Relaxed structures from a DFT study of N on O's site near the interface of amorphous HfO2 on amorphous InGa3Zn2O8

They can include metastable forms and reference structures, such as a clean host or a free molecule. Learned potentials proposed many of the starting structures, and made any amorphous part.

A periodic cell (Ga60Hf80In20NO319Zn40, charge +2, net moment 1 μB), relaxed in HSE06:
520
Lattice="11 11 0 -11 11 0 0 0 25.96" pbc="T T T"
O -4.749 8.436 0.003
O 6.264 8.397 0.014
Ga 0.855 4.809 0.172
Ga 0.866 15.906 0.159
O 0.629 1.32 0.399
O 0.613 12.367 0.392
Ga 1.788 9.341 0.561
Ga -9.198 9.427 0.577
O 4.506 5.754 0.748
O -6.654 11.008 0.667
O 4.242 10.991 0.662
O 4.493 16.767 0.715
O -0.73 5.811 0.933
O 0.495 8.063 0.859
O -7.578 8.486 0.889
O 3.431 8.461 0.926
O -0.706 16.93 0.926
O 0.386 19.244 0.88
Zn -6.206 12.908 1.014
Zn 4.75 12.894 0.961
In -1.255 2.42 1.081
In -1.257 13.498 1.124
O -3.258 9.968 1.288
O 7.729 9.961 1.285
O 1.811 16.577 1.644
O 1.823 5.509 1.653
O -3.818 5.846 1.671
Zn -3.915 7.963 1.741
Zn 7.294 11.846 1.671
Zn -3.673 11.864 1.718
O -3.82 16.884 1.726
Zn 7.053 8.004 1.798
In -1.211 9.822 1.827
In -1.207 20.783 1.846
O 1.027 10.374 1.94
O -9.904 10.418 2.005
Zn 5.701 15.572 2.015
Ga -6.461 9.792 2.079
Ga 4.468 9.785 2.099
Ga -9.584 12.314 2.139
Ga 1.393 12.31 2.119
O 6.201 13.616 2.13
Zn -5.315 15.613 2.057
O -7.833 13.035 2.188
O 3.135 13.052 2.153
O -4.772 13.676 2.187
Ga 0.513 6.765 2.264
O -1.986 7.773 2.336
Ga 0.495 17.837 2.256
O 0.596 3.04 2.362
O 9.381 11.835 2.444
O 0.594 14.069 2.393
In 3.463 17.799 2.401
O -2.026 18.799 2.41
O -2.106 3.711 2.537
Ga -2.117 5.599 2.508
In 3.463 6.771 2.459
O -1.657 11.899 2.481
O -2.04 14.812 2.614
Ga -2.121 16.714 2.584
Zn 2.616 3.853 2.674
Zn 2.575 14.87 2.661
O -5.759 8.088 2.813
O 5.211 8.094 2.888
O 5.761 11.053 2.934
O -5.176 11.076 2.958
O 1.728 18.906 3.104
O 1.717 7.85 3.168
O 4.219 15.897 3.306
O 4.212 4.904 3.366
O -0.427 5.797 3.536
O -7.579 10.187 3.505
O 3.324 10.219 3.482
Zn 7.523 13.864 3.605
Zn -3.478 14.041 3.634
O -0.409 16.864 3.554
Ga -9.405 9.698 3.738
Ga 1.501 9.682 3.712
Zn -6.895 12.043 3.705
Zn 4.07 12.067 3.667
Ga 0.134 4.068 3.844
Ga 0.106 15.119 3.86
O -0.748 9.669 3.987
O 1.135 11.798 4.042
O -0.761 20.666 4.021
O -9.809 11.781 4.117
O -2.847 6.026 4.281
Ga -4.244 10.629 4.449
Ga 6.709 10.683 4.44
O -2.807 17.118 4.368
In -1.98 7.941 4.458
In -0.943 11.829 4.497
In 10.079 11.787 4.488
O 1.858 4.259 4.556
O 1.851 15.362 4.557
In -1.994 19.024 4.569
Ga -5.571 7.844 4.669
Ga 5.431 7.88 4.741
O -3.935 8.859 4.689
O 7.057 8.939 4.743
O 7.974 12.038 4.831
O 3.5 17.939 4.758
O 3.516 6.883 4.868
O -0.777 2.945 4.978
O -2.98 11.933 4.984
Ga 3.483 16.089 5.045
Ga 3.428 5.027 5.131
O -0.711 14 5.079
O -7.255 13.072 5.237
O 3.652 13.134 5.166
O 6.601 14.519 5.151
O -4.28 14.685 5.209
Ga -3.797 5.174 5.549
O 1.545 9.315 5.555
O 1.617 20.283 5.572
O -5.188 6.358 5.677
Ga -3.697 16.321 5.72
O 5.96 6.544 5.864
O -5.181 11.239 5.919
O 5.765 11.36 5.876
In 1.86 12.461 5.903
Ga 2.675 8.008 6.028
In -9.048 12.405 5.979
Ga 2.78 19.009 6.057
Zn -5.86 13.978 6.161
Zn 4.96 13.989 6.21
O -6.424 8.669 6.308
O 4.461 8.779 6.278
O -1.342 7.937 6.415
O -1.261 18.932 6.537
O -0.223 0.347 6.574
Zn -0.096 9.393 6.576
O -0.174 11.454 6.568
Ga 7.332 12.335 6.602
Ga -0.616 3.447 6.722
Zn 0.026 20.368 6.666
O 4.058 4.542 6.794
Ga -3.634 12.038 6.754
Ga -0.537 14.441 6.845
O 3.741 15.613 6.876
Ga 4.597 10.498 6.981
O -0.577 5.193 7.148
Ga -6.286 10.358 7.063
O 2.905 11.172 7.247
O 0.993 2.713 7.277
O -3.169 5.232 7.304
O -7.977 11.058 7.309
O 1.189 13.865 7.301
O -0.101 16.163 7.325
Zn -5.324 7.215 7.374
O -2.781 16.289 7.369
O -2.022 2.429 7.471
Zn 5.449 7.41 7.466
Zn 1.819 16.19 7.515
Ga -1.954 6.653 7.587
O 1.93 7.343 7.557
O 8.177 10.908 7.554
O -4.631 13.333 7.576
O 6.208 13.417 7.59
Ga -1.36 17.485 7.629
O 2.142 18.196 7.56
O -1.814 13.436 7.714
O -2.69 10.797 7.785
Ga 9.775 11.777 8.07
Zn 0.824 5.831 8.168
O -3.605 7.682 8.192
Ga -1.103 11.68 8.216
O 6.985 7.945 8.515
O -5.2 10.407 8.525
O 5.559 10.55 8.538
Ga 7.218 9.741 8.631
O 0.246 9.825 8.585
O 0.512 20.623 8.639
In -3.38 3.638 8.709
Ga 4.173 4.687 8.703
Ga 2.014 10.396 8.659
In -3.297 14.658 8.734
Ga -3.564 9.429 8.833
Ga -8.774 10.364 8.82
O -6.382 6.65 8.879
O 4.379 6.659 8.897
Zn 1.728 2.696 8.985
Zn 1.806 13.55 9.037
Ga 4.25 15.623 8.962
O -7.253 13.891 9.099
O -0.866 6.879 9.164
O 3.27 9.185 9.228
Zn -5.494 12.533 9.153
Zn 5.389 12.501 9.243
O 3.796 13.813 9.18
Ga 2.679 7.36 9.293
Ga 2.878 18.308 9.3
O -7.543 9.139 9.435
O -4.999 15.739 9.374
O -1.042 18.072 9.436
O 2.231 5.39 9.484
O 2.517 16.355 9.54
O 5.995 15.629 9.683
O 1.903 11.714 9.912
O -9.063 11.774 9.908
O 9.904 12.022 9.879
Ga -0.33 8.654 9.974
Ga 0.013 19.529 10.013
In 6.226 6.713 10.126
O -2.083 9.346 10.124
O -1.117 12.019 10.059
O -3.854 13.121 10.149
O 7.086 13.067 10.107
In -4.672 6.656 10.208
O 8.148 10.063 10.218
O -2.182 4.179 10.414
O -4.604 8.831 10.448
O 1.277 7.778 10.487
Ga -6.185 9.835 10.61
O -2.242 15.264 10.565
O 1.533 18.669 10.638
O 1.044 3.122 10.723
Ga -1.465 5.86 10.658
Ga 4.223 9.887 10.655
O -6.216 11.647 10.662
O 4.654 11.612 10.84
O 1.223 14.095 10.809
Ga 8.253 11.886 10.874
Ga -1.45 16.896 10.882
Zn 0.422 0.474 11.021
O 5.699 8.784 11.029
Ga -2.726 11.948 11.006
Zn 0.454 11.376 11.106
In -7.679 12.992 11.092
O -2.849 6.886 11.165
Ga 1.77 4.806 11.298
In 3.231 13 11.29
Ga 1.911 15.831 11.322
N -2.968 17.915 11.456
O 3.42 3.999 11.647
Zn 7.359 14.434 11.639
O -0.033 5.351 11.665
Ga -3.083 8.821 11.664
Ga 7.27 9.388 11.681
Zn -3.726 14.464 11.74
O 3.571 15.007 11.713
O 0.048 16.255 11.681
O 0.037 20.506 11.67
O 5.059 6.417 11.796
O 0.129 9.56 11.804
O -5.861 6.601 11.912
In -0.632 3.094 12.11
O 3.287 9.111 12.1
In -0.65 14.06 12.075
O -3.394 10.697 12.172
O -6.557 9.319 12.32
Ga 1.366 8.138 12.398
O 8.575 12.979 12.372
O -2.926 18.863 12.384
O 7.109 10.972 12.452
O -2.573 13.05 12.525
Ga 1.242 18.94 12.503
Ga 4.656 4.891 12.582
Ga 4.827 15.969 12.554
O 0.223 1.206 12.829
O 2.117 6.397 12.828
Zn 4.902 8.025 12.752
O 0.048 12.197 12.821
O 2.136 17.209 12.837
O -7.983 12.084 12.907
O 2.911 11.953 13.039
O -5.013 14.754 13.064
O 6.287 14.992 13.066
Zn -5.343 8.055 13.166
O 1.231 3.773 13.31
O -0.405 7.487 13.377
O -3.441 8.276 13.355
Zn 10.428 10.445 13.366
O 1.199 14.579 13.439
O -0.297 18.339 13.405
Zn -7.551 10.281 13.54
Zn -0.564 10.292 13.473
Zn 3.244 10.15 13.723
O -1.397 15.223 13.718
O -1.319 4.248 13.784
Hf 0.22 5.617 13.827
Hf 0.277 16.386 13.876
O 2.19 19.568 14.01
Hf 1.816 2.089 14.089
Hf -3.574 11.739 14.07
Hf 7.345 11.881 14.224
Hf 1.553 12.804 14.207
O 1.958 8.556 14.266
O 4.26 5.276 14.369
O 4.29 16.167 14.372
Zn -2.028 7.583 14.475
O 8.893 10.699 14.614
O 4.866 8.091 14.659
O -2.049 10.642 14.692
Hf 3.182 17.843 14.699
Hf 3.123 6.906 14.772
O -5.268 12.777 14.893
O 5.701 13.048 14.879
Zn -1.444 18.675 14.902
O -6.049 7.808 14.961
O 0.53 10.766 15.071
O 0.325 21.428 15.073
O -4.783 10.396 15.232
Hf -5.688 14.734 15.166
Hf 5.701 15.017 15.156
O 1.625 5.655 15.347
O 6.102 10.63 15.313
O -2.514 13.082 15.312
O 8.604 13.155 15.345
O -7.891 10.75 15.39
O -7.795 13.867 15.416
O 1.66 16.621 15.365
O -0.907 5.942 15.62
O 3.24 10.558 15.583
O 3.015 13.42 15.577
O -3.957 15.848 15.571
O -0.932 16.819 15.608
O -3.707 5.062 15.685
Hf -2.129 15.093 15.678
O 0.724 1.876 15.778
Hf -1.872 4.131 15.794
O 8.005 8.034 15.934
O 0.432 13.093 15.866
Hf -9.371 9.408 16.115
Hf -1.081 11.82 16.118
Hf 10.017 11.764 16.055
O -2.914 7.878 16.158
Hf 1.488 9.396 16.233
Hf 4.536 11.944 16.196
Hf 6.133 8.824 16.343
Hf -6.213 11.514 16.286
Hf -4.768 8.66 16.381
O 2.704 18.629 16.574
O -0.091 19.01 16.615
O 2.709 7.647 16.65
O -0.011 8.049 16.805
O -0.015 3.986 16.965
Hf 1.935 2.957 17.148
Hf 0.655 6.122 17.071
O 5.39 14.957 17.138
O -0.033 15.059 17.078
Hf 0.644 17.094 17.077
Hf 1.805 13.94 17.214
O -5.701 14.917 17.162
O 5.462 7.134 17.377
O -6.21 9.709 17.472
O -0.912 10.348 17.521
O 9.995 10.321 17.481
O -5.468 7.131 17.621
O 5.929 12.177 17.647
O -2.596 15.272 17.648
O -2.515 4.207 17.74
O -4.91 12.132 17.699
Hf -1.95 19.45 17.739
Hf -1.876 8.458 17.834
O -7.434 12.716 17.783
Hf -4.265 16.512 17.782
O -1.354 1.758 17.859
Hf -4.12 5.516 17.899
O 7.386 9.58 17.88
O 4.902 9.678 17.861
O -8.891 10.069 17.874
O -1.504 12.807 17.888
O 3.471 12.823 17.95
O 2.17 4.798 18.003
O -3.598 9.567 18.006
O 2.15 10.031 17.958
O 2.165 15.813 18.012
Hf -7.314 8.022 18.412
Hf 3.666 8.067 18.456
O 1.176 1.825 18.626
O 1.014 12.684 18.612
O -2.835 17.802 18.606
O -2.745 6.774 18.723
Hf -0.875 3.562 18.889
O -0.23 5.678 18.897
Hf -5.71 13.743 18.853
Hf 5.259 13.776 18.866
Hf -0.994 14.635 18.859
O -0.274 16.757 18.904
O 1.671 18.5 18.983
O 1.678 7.48 19.05
Hf 6.368 10.881 19.204
Hf 10.055 11.336 19.244
Hf -0.823 11.448 19.246
Hf -4.42 10.976 19.338
Hf -8.298 11.466 19.292
Hf 2.668 11.437 19.381
O 6.165 15.639 19.537
O -4.904 15.678 19.465
O -0.903 19.402 19.505
O 3.884 6.405 19.631
O -0.855 8.352 19.605
O 3.835 17.372 19.641
O 6.907 13.026 19.822
Hf 1.8 5.584 19.923
O -4.027 13.059 19.864
Hf 1.769 16.603 19.919
O -7.537 9.386 19.985
O -6.317 11.901 19.967
O 4.617 11.899 20.019
O 3.29 9.387 20.121
O -10.206 10.726 20.137
O 8.323 10.732 20.053
O 0.8 10.726 20.231
O -2.517 10.781 20.153
O -2.179 15.52 20.226
O 0.758 3.867 20.349
O -2.077 4.435 20.293
O 0.717 14.887 20.287
O -1.065 1.991 20.424
O -6.833 14.395 20.434
Hf -1.582 17.476 20.419
Hf -1.518 6.423 20.477
O -1.134 13.085 20.464
O 4.168 14.424 20.465
Hf 0.905 19.725 20.481
Hf 0.958 8.719 20.563
O 6.106 9.72 20.929
O -4.769 9.756 20.96
O -8.588 12.501 21.14
Hf 4.745 5.292 21.174
O 2.339 12.602 21.154
Hf 4.714 16.311 21.217
O 0.417 6.713 21.295
O -2.897 7.649 21.348
Hf -3.372 14.27 21.324
Hf 7.534 14.289 21.254
O 0.377 17.783 21.262
O -2.98 18.665 21.295
Hf 0.616 2.221 21.492
Hf 0.545 13.319 21.55
O 2.689 5.581 21.736
O 2.64 16.602 21.744
Hf -6.571 9.057 21.835
Hf -2.803 9.591 21.842
Hf 8.04 9.609 21.78
Hf 4.357 9.02 21.9
O -0.788 20.45 21.884
O -4.392 4.917 22.033
O -5.708 7.185 21.989
O 5.274 7.154 22.018
O -0.663 9.411 21.991
Hf -6.769 12.99 22.023
Hf 4.177 12.999 22.035
O -4.375 15.898 22.004
O 2.297 19.452 22.042
O 2.289 8.392 22.165
O -1.891 16.699 22.442
O -1.878 5.686 22.523
O 4.203 10.949 22.542
O -6.699 10.959 22.527
O -4.758 13.159 22.53
O 6.182 13.157 22.512
O -2.336 2.774 22.873
O -6.756 14.956 22.904
O 4.202 14.978 22.914
Hf -3.788 17.668 22.939
Hf -3.762 6.683 22.965
O -2.284 13.824 22.963
O 0.513 3.392 23.109
Hf 1.633 6.717 23.089
O 0.466 14.501 23.14
Hf 1.649 17.813 23.054
O 0.43 0.893 23.222
O 0.429 11.955 23.255
O 8.604 10.763 23.433
O -3.835 8.735 23.456
O 7.141 8.702 23.464
O -2.263 10.72 23.514
Hf -0.417 21.155 23.68
Hf -1.297 4.265 23.795
Hf -0.256 10.133 23.791
Hf -1.346 15.413 23.874
O 0.388 8.168 24.012
O -6.746 8.922 23.989
O 4.243 8.915 24.042
O -7.794 12.702 24.004
O 3.147 12.713 24.047
O 0.382 19.269 23.966
O 3.104 6.328 24.422
Hf -3.886 13.235 24.436
Hf 7.087 13.219 24.386
O 3.093 17.38 24.392
O 0.294 5.744 24.495
O -5.221 5.986 24.47
O 5.791 5.97 24.484
O 0.314 16.837 24.478
Hf -7.018 10.859 24.564
Hf 3.899 10.857 24.57
Hf 1.299 2.109 24.671
O -4.861 11.322 24.706
O 6.048 11.326 24.705
Hf 1.25 13.215 24.678
O -2.508 17.622 24.703
Hf 4.134 4.469 24.779
O -2.584 6.754 24.765
Hf 4.133 15.509 24.791
O -2.955 3.961 24.975
O 1.879 10.283 24.963
O -9.003 10.382 25.008
O -2.982 14.992 25.036
Hf -3.466 9.93 25.126
Hf 7.465 9.942 25.121
Hf -6.377 7.481 25.344
Hf -0.801 7.327 25.396
Hf 4.621 7.445 25.37
O -5.573 14.017 25.429
O 5.421 14.038 25.404
Hf -0.801 18.399 25.361
O -1.457 20.414 25.411
O -0.323 3.449 25.501
O 2.327 3.786 25.469
O -1.346 9.416 25.519
O -0.333 14.551 25.547
O 2.321 14.854 25.477
Zn -3.751 5.503 25.765
Zn -3.768 16.547 25.818
O 8.202 12.326 25.871
O -2.768 12.391 25.935
